Calculated properties

cubic cobalt disilicide (space group Fm3̄m), fluorite, under uniaxial compressive stress in the [110] direction; RPBE (remark: past the first instability in r2SCAN); compressive load per unit instantaneous area at 6% axial shortening 6.95 GPa; compressive load per unit instantaneous area at 8% axial shortening 8.38 GPa; compressive load per unit instantaneous area at 10% axial shortening 9.31 GPa; compressive load per unit instantaneous area at 12% axial shortening 10.5 GPa; compressive load per unit instantaneous area at 14% axial shortening 12.5 GPa; compressive load per unit instantaneous area at 16% axial shortening 15.5 GPa
trigonal silicon dioxide (space group P3₁21), α-quartz polymorph, unconfined uniaxial compression parallel to [0001]; DFT (PBEsol) (remark: past the first instability in r2SCAN); compressive load per unit instantaneous area at 26% axial shortening 14.0 GPa
hexagonal ruthenium metal (space group P6₃/mmc), under uniaxial compression along [101̄0], all other stress components relaxed; DFT (r2SCAN) (remark: past the first instability in r2SCAN); compressive load per unit instantaneous area at 11% axial shortening 65.9 GPa; compressive load per unit instantaneous area at 12% axial shortening 67.1 GPa; compressive load per unit instantaneous area at 12.2% axial shortening 66.7 GPa; compressive load per unit instantaneous area at 12.5% axial shortening 64.6 GPa; compressive load per unit instantaneous area at 12.8% axial shortening 64.5 GPa
cubic silicon (space group Fd3̄m), under uniaxial compression along [100], all other stress components relaxed; RPBE; compressive load per unit instantaneous area at 12% axial shortening 10.5 GPa; compressive load per unit instantaneous area at 14% axial shortening 11.1 GPa; compressive load per unit instantaneous area at 16% axial shortening 11.4 GPa; compressive load per unit instantaneous area at 18% axial shortening 11.4 GPa; compressive load per unit instantaneous area at 20% axial shortening 11.3 GPa; compressive load per unit instantaneous area at 22% axial shortening 11.1 GPa
Cu (space group Fm-3m), in compression along [111], other stresses relaxed; DFT (PBEsol); compressive load per unit instantaneous area at 0.8% axial shortening 1.92 GPa; compressive load per unit instantaneous area at 2% axial shortening 4.85 GPa; compressive load per unit instantaneous area at 4% axial shortening 9.91 GPa; compressive load per unit instantaneous area at 6% axial shortening 15.0 GPa; compressive load per unit instantaneous area at 8% axial shortening 19.7 GPa; compressive load per unit instantaneous area at 10% axial shortening 23.9 GPa
LiNbO3 (space group R3c), LiNbO3-type structure, in compression along [0001], other stresses relaxed; DFT (r2SCAN) (remark: past the first instability in r2SCAN); compressive load per unit instantaneous area at 18% axial shortening 38.3 GPa; compressive load per unit instantaneous area at 20% axial shortening 42.3 GPa; compressive load per unit instantaneous area at 22% axial shortening 46.1 GPa; compressive load per unit instantaneous area at 24% axial shortening 49.6 GPa; compressive load per unit instantaneous area at 26% axial shortening 52.5 GPa; compressive load per unit instantaneous area at 26.5% axial shortening 52.9 GPa
TiN (space group Fm-3m), in compression along [110], other stresses relaxed; DFT (PBEsol) (remark: past the first instability in r2SCAN); compressive load per unit instantaneous area at 27% axial shortening 124.4 GPa; compressive load per unit instantaneous area at 28% axial shortening 126.3 GPa
hexagonal silicon carbide (space group P6₃mc), 4H polytype, [101̄0] uniaxial compression, all other stress components zero; DFT (PBEsol); compressive load per unit instantaneous area at 12% axial shortening 56.4 GPa; compressive load per unit instantaneous area at 14% axial shortening 62.0 GPa; compressive load per unit instantaneous area at 16% axial shortening 64.1 GPa; compressive load per unit instantaneous area at 18% axial shortening 63.2 GPa; compressive load per unit instantaneous area at 20% axial shortening 54.2 GPa
cubic tungsten (space group Im3̄m), under uniaxial compression along [100], all other stress components relaxed; RPBE; compressive load per unit instantaneous area at 0.8% axial shortening 3.33 GPa; compressive load per unit instantaneous area at 2% axial shortening 8.46 GPa; compressive load per unit instantaneous area at 4% axial shortening 17.5 GPa; compressive load per unit instantaneous area at 6% axial shortening 27.0 GPa; compressive load per unit instantaneous area at 8% axial shortening 36.7 GPa; compressive load per unit instantaneous area at 10% axial shortening 43.9 GPa
cubic aluminum (space group Fm3̄m), under uniaxial compression along [110], all other stress components relaxed; DFT (r2SCAN) (remark: past the first instability in r2SCAN); compressive load per unit instantaneous area at 25% axial shortening 125.5 GPa
monoclinic hafnium dioxide (space group P2₁/c), baddeleyite phase, a < b < c, β = 100°, uniaxial compression along [001], all other stress components relaxed; RPBE (remark: past the first instability in r2SCAN); compressive load per unit instantaneous area at 20% axial shortening 41.8 GPa; compressive load per unit instantaneous area at 22% axial shortening 54.3 GPa; compressive load per unit instantaneous area at 23.8% axial shortening 67.0 GPa; compressive load per unit instantaneous area at 24% axial shortening 68.1 GPa; compressive load per unit instantaneous area at 24.5% axial shortening 66.7 GPa; compressive load per unit instantaneous area at 25% axial shortening 66.8 GPa
hexagonal cobalt (space group P6₃/mmc), under uniaxial compression along [101̄0], all other stress components relaxed; DFT (r2SCAN); compressive load per unit instantaneous area at 0.8% axial shortening 1.40 GPa; compressive load per unit instantaneous area at 1.4% axial shortening 2.50 GPa; compressive load per unit instantaneous area at 1.7% axial shortening 3.04 GPa; compressive load per unit instantaneous area at 2% axial shortening 3.60 GPa; compressive load per unit instantaneous area at 2.5% axial shortening 4.33 GPa; compressive load per unit instantaneous area at 3% axial shortening 4.69 GPa
rhombohedral lithium tantalate (space group R3c), LiNbO₃ prototype, [0001] compression, all other stresses zero; DFT (r2SCAN) (remark: past the first instability in r2SCAN); compressive load per unit instantaneous area at 14% axial shortening 33.3 GPa; compressive load per unit instantaneous area at 16% axial shortening 38.2 GPa; compressive load per unit instantaneous area at 18% axial shortening 42.9 GPa; compressive load per unit instantaneous area at 20% axial shortening 47.5 GPa; compressive load per unit instantaneous area at 22% axial shortening 51.7 GPa; compressive load per unit instantaneous area at 24% axial shortening 55.3 GPa
InP (space group F-43m), in compression along [111], other stresses relaxed; DFT (r2SCAN); compressive load per unit instantaneous area at 12% axial shortening 12.6 GPa; compressive load per unit instantaneous area at 14% axial shortening 14.3 GPa; compressive load per unit instantaneous area at 16% axial shortening 15.8 GPa; compressive load per unit instantaneous area at 18% axial shortening 17.1 GPa; compressive load per unit instantaneous area at 20% axial shortening 18.2 GPa; compressive load per unit instantaneous area at 22% axial shortening 18.8 GPa
hexagonal tantalum mononitride (space group P6̄m2), WC prototype, [0001] compression, all other stresses zero; DFT (PBEsol); compressive load per unit instantaneous area at 12% axial shortening 130.6 GPa; compressive load per unit instantaneous area at 14% axial shortening 160.0 GPa; compressive load per unit instantaneous area at 16% axial shortening 192.2 GPa; compressive load per unit instantaneous area at 18% axial shortening 226.8 GPa; compressive load per unit instantaneous area at 20% axial shortening 265.2 GPa
rhombohedral aluminium oxide (space group R3̄c), corundum phase, [21̄1̄0] compression, transverse and shear stresses relaxed; DFT (r2SCAN); compressive load per unit instantaneous area at 0.8% axial shortening 3.52 GPa; compressive load per unit instantaneous area at 2% axial shortening 8.80 GPa; compressive load per unit instantaneous area at 4% axial shortening 17.6 GPa; compressive load per unit instantaneous area at 6% axial shortening 26.2 GPa; compressive load per unit instantaneous area at 8% axial shortening 34.3 GPa; compressive load per unit instantaneous area at 10% axial shortening 41.3 GPa